Calculated properties

Within optB88-vdW//rev-vdW-DF2, the reaction Ru(Me-amd)2* → Ru(CH3NC(CH2)NCH3)(Me-amd)* + H* on Ru(10-11) (Me-amd: N,N'-dimethylacetamidinate) (remark: this method puts whole depositions too far uphill) is found to have a reaction energy (each species adsorbed separately) of -0.37 eV. Within LAK on r²SCAN geometries, a Ga atom (bonded to 4 O at 1.86 to 1.92 Å) in amorphous InGaZnO4 with a low mass density of 5.24 g cm⁻³ (defect-free quenched configuration #2) (remark: such values missed their lab check; a learned potential made the glass) is found to have a quadrupole coupling C_Q of ⁷¹Ga of 25.6 MHz. Within transition-state theory on optB88-vdW//r²SCAN+rVV10, bis(cyclopentadienyl)dimethylhafnium adsorbed on a full inhibitor layer of acetylacetone (enol) (bound by Hacac + OH* → C5H7O2* + H2O; 3.3 per nm²), less one molecule per cell, on amorphous HfO2 with 6.7×10¹⁴ OH/cm² (1.19 nm² slab cell, gas phase at 10 Pa) (remark: not checked against measurements; one patch of a glass that a learned potential made; with estimated vibrations) is found to have a log10 of the equilibrium fractional coverage by the intact molecule, ignoring reactions (250 °C) of -7.1. Within rev-vdW-DF2//r²SCAN+rVV10, the reaction [C2H3O2]* + AlMe2(OiPr) → Me* + [C2H3O2]AlMe(OiPr) (AlMe2(OiPr) = isopropoxodimethylaluminium) at a full inhibitor layer of acetic acid (bound by AcOH + OH* → C2H3O2* + H2O; 3.4 per nm²), less one molecule per cell, on amorphous SiO2 with 4.1×10¹⁴ OH/cm² (1.45 nm² surface unit cell) (remark: not checked against measurements; a higher saddle may lie on the way; an unconfirmed saddle; one patch of a glass that a learned potential made; the slab has a lower form) is found to have a transition-state energy (relative to the separated reactants) of 0.30 eV and an activation barrier (from the adsorbed state) of 1.55 eV.